{"formula": "SiH₂I₂(ads) → SiH₂I(ads) + I(ads) on Si-terminated NbSi₂(101̄2), CH₃O-precovered at 7.8 nm⁻²", "case": "slab area 1.53 × 10⁻¹⁴ cm² per cell", "xc": "rev-vdW-DF2", "remark": "the saddle has no imaginary mode on a rigid slab; the surface itself rearranges; the layer rearranges into a higher form than its reference, and a lower one may exist", "I-Si separation at the saddle point for the dissociating bond [Å]": 2.70, "net Bader charge of the adsorbate at the transition state [e]": -0.68, "ZPE correction to E_a,fwd [eV]": 0.00}